Simulation summary

Within rev-vdW-DF2, the band of the Si-O stretch of OH bonded to Si (mixed with the motion of the slab's own bonds; the lower in wavenumber of 2 such; one mode per cell) at the reacting site before the step O-H* + SiCl4 → O-SiCl3* + HCl on a-SiO2 terminated by OH at an areal density of 4.1 nm⁻² (supercell cross-section 1.5 nm²) (remark: such values missed their lab check in r2SCAN+rVV10; one small patch, and a learned potential made the glass; less sure, as it couples to atoms that were held) is found to have a vibrational frequency in the harmonic approximation of 897 cm⁻¹.

A surface Ru atom (bonded to H and 9 Ru, and to Si of the adsorbate; 0.1 Å above the adsorbate-free surface's top heavy atom; one of 3 alike) beside intact adsorbed SiH3 on bare Ru(0001) surface (areal coverage of 0.99 per square nanometer) was studied in r2SCAN ΔSCF on r2SCAN+rVV10 geometries (remark: its lab check passed, but had no case like this; at best metastable, as a reacted form is lower), where its Ru 3d5/2 core-electron binding energy (CEBE) from E_F on a scale anchored to one measured line equals 279.71 eV, its XPS chemical shift of Ru 3d5/2 from the substrate component equals -0.28 eV, its initial-state contribution to the Ru 3d5/2 core-level shift relative to the substrate peak equals -0.34 eV and its Ru 3d5/2 core-level shift from the substrate line (final-state part only) equals 0.06 eV.

A Ga atom (bonded to 4 O; 3.24 Å from the defect) at interstitial H (charge +1; as a hydroxyl; nearest metals Ga at 2.4 Å, Zn at 2.5 Å, In at 2.9 Å, Zn at 2.9 Å and Zn at 3.0 Å) in low-density non-crystalline InGaZnO4 (mass density 5.24 g/cm³) was studied in DFT-r2SCAN (remark: such values missed their lab check; a learned potential made the glass; includes a lasting rearrangement of the glass), where its ⁷¹Ga quadrupolar coupling constant C_Q equals 13.0 MHz and its quadrupolar asymmetry equals 0.34.

Within HISS, a pair made of a substitutional Al impurity and a lattice vacancy (AlSi–VSi) in diamond cubic Si (Fd-3m) (μ_tot(q = +1) = 0 μB, μ_tot(q = 0) = 1 μB) (remark: such values missed their lab check) is found to have a photoluminescence linewidth at 0 K for recombination of a conduction-band electron with the defect in charge state +1 of 0.10 eV and a photoluminescence linewidth at 0 K for recombination of a valence-band hole with the defect in charge state 0 of 0.10 eV.

The band of the bend of OH bonded to two Al (one mode per cell) at the reacting site before the step O-HfCl3* + H2O → O-HfCl2(OH)* + HCl (earlier: HfCl4 binds at O-H and loses Cl as HCl) on (0001)-oriented α-Al2O3 with a hydroxylated surface (15.3 bridging OH sites/nm²) (supercell cross-section 1.4 nm²) was studied in DFT-PBEsol (remark: such values missed their lab check in r2SCAN+rVV10), where its vibrational frequency in the harmonic approximation equals 919 cm⁻¹.

Within dielectric-dependent range-separated hybrid r2SCAN, substitutional W on the Mo site next to Se vacancy in freestanding 2H-MoSe2 monolayer is found to have a stable charge state at midgap Fermi level of 0.00 e, a most positive thermodynamically stable charge of 0.00 e and a smallest stable q (signed) of -1 e.

N on O's site next to interstitial H in monoclinic HfO2 (P21/c) (on the O site with 3 Hf neighbours at a mean 2.08 Å, net spin 1 μB at charge +1 and 0 μB at charge 0) was studied in DFT-HSE06 (remark: one charge is never the lowest (negative U); such values missed their lab check), where its Franck–Condon shift d_FC in charge state +1, from the geometry of charge state 0 equals 1.14 eV, its dimensionless Huang–Rhys coupling constant S for the defect relaxing in charge state +1 from its charge 0 geometry equals 32, its ħω_eff, charge state q = +1, along the +1/0 configuration coordinate equals 30 meV, its Franck–Condon shift d_FC in charge state 0, from the geometry of charge state +1 equals 1.38 eV, its dimensionless Huang–Rhys coupling constant S for the defect relaxing in charge state 0 from its charge +1 geometry equals 34 and its ħω_eff, charge state q = 0, along the +1/0 configuration coordinate equals 36 meV.

Within r2SCAN+rVV10, a free-standing (101) slab of tetragonal (P42/nmc) ZrO2 with 8 cation layers (indices in the a, b, c = 3.6, 3.6, 5.2 Å setting, adsorbate-free) (remark: not checked against measurements) is found to have a mean bond distance from surface O to its 3 nearest-neighbor cations of 2.24 angstrom, an average Bader charge on surface O atoms bonded to 3 cations of -1.34 e, a mean bond distance from surface O to its 4 nearest-neighbor cations of 2.21 angstrom and an average Bader charge on surface O atoms bonded to 4 cations of -1.34 e.

an isolated Cu adatom on Mo(110) under 1.5% biaxial compressive strain was studied in r2SCAN+rVV10 (remark: not checked against measurements), where its hopping barrier along the easiest diffusion direction equals 0.255 eV.

Within CCSD(T)//ωB97X-D3(BJ), dissociative electron ionisation of an isolated PH2(OH) molecule giving neutral PH(OH), H⁺ and 2 outgoing electrons (remark: not checked against measurements) is found to have a 0 K thermochemical limit for the reaction of 16.85 eV.

The etch step CHF3(g) → CHF2 (on 1 Cu) + F (on 3 Cu) (CHF3 breaking its C-F bond) on pristine Cu(100) surface (1.01 nm^2 surface supercell) was studied in transition-state theory on RPBE//r2SCAN+rVV10 (remark: not checked against measurements), where its log10 of the rate in s⁻¹ at which a free site reacts over the barrier with the gas at 1 Torr, 25 °C equals -28.0, its log10 of the rate in s⁻¹ at which a free site reacts over the barrier with the gas at 1 Torr, 250 °C equals -14.4 and its log10 of the rate in s⁻¹ at which a free site reacts over the barrier with the gas at 1 Torr, 600 °C equals -6.9.